crystal, space group, functional, lowest optical-branch frequency at the BZ center (negative for an imaginary mode) [cm^-1]
SSe2TeZn4, C2/m, PET-OMAD-S (machine-learned potential), -40.10